compound	space group	method	result
EuRbI₃	No. 63	r2SCAN+rVV10	E_hull 0.0 meV atom⁻¹; cohesive energy (E_coh) 3.34 eV per atom; ρ 4.73 g cm⁻³; formation energy E_f calculated with spin–orbit coupling (SOC) -1.800 eV per atom
Ga₃Pd₃Sc	No. 148	DFT (r2SCAN)	D(EF) 0.28 per eV per atom
Cu₂SrK₂Cl₆	No. 12	r2SCAN+rVV10 shifted to the HSE06 gap	refractive index extrapolated to infinite wavelength 1.68; electronic dielectric constant 2.81; RI at 589 nm 1.70; birefringence Δn at long wavelengths 0.034; optical birefringence at 589 nm 0.034; νd 35
AlMnCr₄	No. 123	DFT (r2SCAN)	spectral position of the reflectivity minimum 570 nm; reflectance at the dip 47 %